DFT results

According to GFN1-xTB (tight binding), PbSi3GeC5 [No. 160] has a hole effective mass (harmonic mean over directions) of 1.442 m0 and a mixing energy relative to PbSi4C5 and PbGe4C5 in the R3m structure of -35.98 meV per atom.

At the PBE+D3(BJ) level, CdCl2 (cadmium dichloride) [No. 115] shows a hole effective mass (harmonic mean over directions) of 1.099 m0.